Computed values

Calculations on CH<sub>2</sub>OH on the COD-covered Ru(0001) surface (1.3 COD nm⁻²) (1.59 nm² cell, cod: 1,5-cyclooctadiene) with rev-vdW-DF2 (remark: this method missed its lab check on clean surfaces) yield a ΔE<sub>form</sub> with CH<sub>4</sub>, H<sub>2</sub>O and H<sub>2</sub> gases as the energy reference of 0.89 eV.
Calculations on an O atom (bonded to 3 In; 3.26 Å from the defect) at an O vacancy (charge 0; the missing O was bonded to 2 In and 1 Ga; nearest metals In at 1.7 Å, Ga at 1.8 Å, In at 2.6 Å, Zn at 3.7 Å and Ga at 3.8 Å) in amorphous indium gallium zinc oxide with an atomic ratio of In:Ga:Zn = 10:1:1 with r2SCAN (remark: such values missed their lab check; a learned potential made the glass) yield an electric quadrupole coupling constant C_Q of the O-17 nucleus of 5.67 MHz and a η<sub>Q</sub> of 0.53.
With PBE0-D3(BJ)/SMD//B3LYP-D4, we obtain for the aq. reaction producing HCl + Si(OH)<sub>2</sub>(SiH<sub>3</sub>)<sub>2</sub> from HOCl + SiH(OH)(SiH<sub>3</sub>)<sub>2</sub> (1 molar in pure water, molecules treated as undissociated, explicit solvent omitted) (remark: checked against only a few measurements) a Gibbs free energy of reaction at 25 °C of -339.5 kJ mol⁻¹.
With r2SCAN+rVV10, we obtain for the reaction OH* + aniline → NHPh* + H2O (surface group's replacement) on hydroxylated hexagonal La<sub>2</sub>O<sub>3</sub>(0001) at a coverage of 10.0 OH per nm² (1.20 nm² supercell) (remark: the product isn't quite the equation's) a change in the reaction energy on including ZPE, for separated reactants going to separated products of -0.09 eV.
With ωB97M-V//r2SCAN+rVV10, we obtain for Ti(NMe2)4 adsorbed on bare bixbyite In2O3(111) (0.56 intact molecules per nm²) (remark: not checked against measurements) an adsorption energy (negative if bound) of -2.86 eV.
Calculations on the band of the wag of NH2 bonded to Al and Hf (mixed with the twist of NH2 bonded to Al and Hf; one mode per cell) at the reacting site after the step N-H* + HfCl4 → N-HfCl3* + HCl on NH<sub>2</sub>/H-terminated AlN(10-10) (one NH<sub>2</sub> on each surface Al, one H on each surface N) (0.9 nm² surface cell) with PBEsol (remark: not checked against measurements; the product may have lower forms) yield an integrated IR absorption intensity per cell, polarised along the surface normal of 34 km/mol.
With HSE06, we obtain for hydrogen interstitial close to the amorphous HfO<sub>2</sub>/amorphous SiO<sub>2</sub> interface (within amorphous HfO<sub>2</sub>, 1.8 Å off interface 1, attached to 1 O in charge state q = +1, to 2 Hf in charge state q = -1) (remark: one site in one model; its depth differs with its charge; this method missed its lab check; includes rebonding) a mass-weighted distortion ΔQ (+1/-1) of 10.9 amu^½ Å.
With r2SCAN+rVV10, we obtain for the reaction O-H* + O-Al(NMe2)2* → (O)2Al(NMe2)* + HNMe2 (later ligand exchange; following O-H* + Al(NMe2)3 → O-Al(NMe2)2* + HNMe2; the grafted Al is bonded to one O and one OH of the surface) on (0001) surface of α-Al<sub>2</sub>O<sub>3</sub>, hydroxylated with 15.3 bridging OH per nm² (cell area 1.37 nm²) (remark: this method missed its lab check on barriers) a forward energy barrier from the beginning of the minimum-energy path of 0.26 eV and an activation barrier for the reverse reaction, starting from the adsorbed products of 0.65 eV.
Calculations on an O atom (neighbours Ga at 1.91 Å (which has 4 O), Zn at 1.96 Å (4 O), Zn at 2.11 Å (4 O), In at 2.20 Å (5 O); 2.18 Å from the defect) at an O vacancy (charge +2; the missing O was bonded to 3 Ga and 1 Zn; nearest metals Ga at 2.1 Å, Ga at 2.3 Å, Ga at 2.3 Å, Zn at 2.4 Å and Ga at 3.0 Å) in amorphous In-Ga-Zn oxide (In:Ga:Zn = 1:3:2) with LAK with a full core hole on r2SCAN geometries (remark: such values missed their lab check; a learned potential made the glass) yield an O K-edge XANES onset shift (same atom, with defect minus without) of 0.03 eV and a centre-of-gravity shift of the O K-edge absorption spectrum with respect to the same atom in the defect-free cell of -0.24 eV.
With PBEsol at r2SCAN's lattice, we obtain for H<sub>i</sub>-Al<sub>Ge</sub> in rutile GeO<sub>2</sub> (charge state 0, C1 symmetry) a d(H–O) at the defect of 1.007 Å, a H···O distance from the defect H atom to the nearest acceptor it points toward of 1.878 Å and an average distance between the defect Al atom and 4 neighboring O atoms of 1.868 Å.
Calculations on AlH3(N(CH3)3) adsorbed on Mo(110) precovered with 2.3 acac per nm² (1.75 nm² cell, acac: acetylacetonate) with RPBE//rev-vdW-DF2 (remark: the same calculation in rev-vdW-DF2 missed its lab check on clean surfaces; it may split as it lands; the layer has a lower arrangement that the search missed) yield an adsorption energy E<sub>ads</sub> (negative = bound) of -1.27 eV.
Calculations on an ordered monolayer of the thiol C12H23F3S (R-SH → RS* + ½ H2, R = 12,12,12-trifluorododecyl) on bare Al(111) (4.84 molecules per nm², 1 per cell) with rev-vdW-DF2 (remark: this kind of calculation missed its lab check) yield a coating thickness t (highest atom of the surface before coating to highest atom of the monolayer, H ignored) of 16.1 Å.
With r2SCAN, we obtain for an extra Pt atom in organosilicate glass (SiCOH) with CH<sub>2</sub> as a quarter of its bridges (0 charge state, average over supercells) (remark: the glass is a bond-switching model) a Pt Bader charge, initial configuration of migration of -0.55 e, a net magnetic moment (spin) before the hop of 0.0 μB, a nearest-neighbor distance of Pt in the initial state of migration of 2.00 Å and an E<sub>strain</sub>(IS) of the amorphous host, migration of 3.95 eV.
With r2SCAN, we obtain for Y diffusion via vacancies in trigonal Nb<sub>2</sub>N (P-31m) (occupying the Nb lattice site, associated with a missing Nb atom) (remark: this method missed its lab check) an activation energy for diffusion with a frozen-in vacancy concentration of 3.28 eV.
With ωB97X-D3(BJ), we obtain for the transition state of the gas-phase protolysis WHCp2Cl + HCl → WCp2Cl2 + H2 (reaction path with spin multiplicity 1) a length of the breaking W–H bond of 2.48 Å, a W-H Mayer bond order (breaking bond) of 0.17, a length of the breaking H–Cl bond of 2.24 Å, a H-Cl Mayer bond order (breaking bond) of 0.03, a r(W–Cl) for the bond being formed of 3.18 Å and a Mayer bond order (MBO) of the W–Cl bond being formed of 0.47.
Calculations on a single Na adatom on bare α-quartz SiO2(0001), closed by siloxane bridges with transition-state theory on rev-vdW-DF2 (remark: the same calculation in r2SCAN+rVV10 missed its lab check on barriers; the search for paths was incomplete; a saddle lies slightly off the traced path; the prefactor is assumed, and may be tenfold off; only a scale, as the barrier is under 3 kT) yield a per-path rate constant for hopping in the direction with the second-lowest barrier at 400 °C of 1.1e+12 s⁻¹.
With ωB97M-V/SMD//B3LYP-D4, we obtain for Si(GeH<sub>3</sub>)<sub>3</sub>-H + CH3CO3H + HF in water, oxidation at the Si-H bond (cluster model of SiGe) (3 extra waters included explicitly, relative to the preassociated etchant at 1 M, single-step oxidation path) (remark: this method missed its lab check) a largest free energy barrier at 25 °C measured from the reactants or any preceding minimum of 139.5 kJ mol⁻¹ and a log10 of the per-bond transition state theory rate in s⁻¹ at 25 °C with 1 M preformed etchant complex of -11.7.
Calculations on a surface Hf atom (bonded to 4 F and 4 O; 2.2 Å below the adsorbate-free surface's top heavy atom; one of 2 alike) beside intact adsorbed TiCl4 on monoclinic HfO<sub>2</sub> (-111) surface after fluorination (18.3 × 10¹⁴ F atoms/cm²) (coverage 0.76 × 10¹⁴ cm⁻²) with r2SCAN ΔSCF on r2SCAN+rVV10 geometries (remark: its lab check passed, but had no case like this; the surface is metastable, as it has a lower form; partly dissociated, with a bond stretched by over 18%; its calibration, in a metal, may not carry over; a bond of the surface opens; less sure for a transition metal in a compound) yield an E<sub>B</sub>(Hf 4f7/2) (adsorbate-free surface E<sub>vac</sub> = 0, calibrated to one experimental line) of 24.78 eV.
Calculations on interstitial C (C<sub>i</sub>) diffusion in hexagonal Ti<sub>5</sub>Si<sub>3</sub> (P6<sub>3</sub>/mcm) (C surrounded by 2 Si and 3 Ti at the rate-determining saddle point for three-dimensional diffusion) with r2SCAN yield a lower C vibrational frequency ħω normal to the jump path in a rigid host lattice of 53 meV and a higher vibrational energy ħω of C perpendicular to the migration path (host atoms fixed) of 102 meV.
Calculations on an O atom (bonded to 3 In and 1 Zn; 3.55 Å from the defect) at an O vacancy with one H 2.2 Å away (charge -1; as H on metal; the missing O was bonded to 1 Ga and 2 Zn; the metals nearest to the vacant site are In at 1.6 Å, In at 1.8 Å, Ga at 2.5 Å, Zn at 2.6 Å and Zn at 3.2 Å) in amorphous indium gallium zinc oxide with an atomic ratio of In:Ga:Zn = 2:1:3 with r2SCAN (remark: such values missed their lab check; a learned potential made the glass; the structure isn't a minimum in HSE06; metals trap two of the electrons, and in HSE06 such forms are almost never as stable as charge +1; includes a lasting rearrangement of the glass) yield an electric quadrupole coupling constant C_Q of the O-17 nucleus of 1.86 MHz and a η<sub>Q</sub> of 0.41.
Calculations on the reaction CO* → C* + O* on Al/Co-terminated CoAl(110) precovered with 6.6 AlCl per nm² (supercell area of 0.91 nm²) with optB88-vdW//rev-vdW-DF2 (remark: the same calculation in rev-vdW-DF2 missed its lab check on clean surfaces' barriers) yield an activation barrier relative to the adsorbed reactant of 2.13 eV, a reverse activation barrier from the separately adsorbed products of 1.64 eV and a coverage-induced shift of the transition-state energy from its clean-surface value, both relative to the gas phase of 0.28 eV.
With HSE06-D3(BJ)//r2SCAN+rVV10, we obtain for the reaction Al* + 3 F* + 3 Hacac(g) → Al vacancy + Al(acac)3(g) + 3 HF(g) at a top Al atom (originally bonded to 6 F) on 6-fold site of α-AlF<sub>3</sub>(01-12) (1.92 nm² supercell) (remark: r2SCAN+rVV10 missed its lab check on which materials etch) an overall reaction energy, normalised to the number of atoms removed of 4.13 eV.
Calculations on the fifth transition state in the aqueous cleavage of the Si-O bond of Si(NH2)2(OH)-OSiH3 (a cluster model of silicon oxynitride) by two HF (3 further explicit waters, etchant at 1 mol/L, its parts already together, associative path; at this point: Si-O breaks) with B3LYP-D4/C-PCM yield a Si–O(leaving group) distance of 2.880 Å and a magnitude of the imaginary vibrational frequency of 31 cm-1.
With PBEsol on HSE06 geometries, we obtain for Y<sub>Zr</sub>-N<sub>O</sub> in ordered Hf<sub>0.5</sub>Zr<sub>0.5</sub>O<sub>2</sub> (Pc) (polar orthorhombic phase, Hf and Zr in alternate (001) planes, charge +3, spin 1/2, on the O site with 1 Hf and 2 Zr at a mean 2.11 Å, about C1 symmetry, nucleus: O with 2 Hf at 2.06 to 2.36 Å and 2 Zr at 2.16 to 2.22 Å, 3.5 Å from the atom with the most spin) a ¹⁷O A<sub>iso</sub> of -2.85 MHz, an anisotropic ¹⁷O hyperfine coupling constant b (A∥ = a + 2b) of -1.93 MHz and a Voronoi atomic spin population ρ of 0.011 electrons.